First-principles data

a free-standing (111) film of 5 cation layers cut from polar orthorhombic (Pca21) HfO2, polar axis c, with 1 HCl taken up on each face per 45 Å² cell
functional: one-shot HSE06 on r²SCAN+rVV10 orbitals and geometries
remark: this method missed its lab check; sensitive to the arrangement of H; the k-mesh can miss a band edge
ionisation energy (from the bulk band edge, polarization's positive face): 7.62 eV
ionisation energy (from the bulk band edge, polarization's negative face): 9.98 eV